Compound, Functional, Activation barrier relative to the adsorbed reactant [eV], ETS relative to the gas-phase reactant [eV]
elementary step NH3* + * → NH2* + H* on Ru(10-15), RPBE//rev-vdW-DF2, 0.94, 0.09